rVV10 gives Zr2PbGeS6Se2 in Cm (at 4.5 gigapascals) a frequency of the lowest Γ-point optical mode (negative values denote imaginary frequencies) of 42.07 1/cm.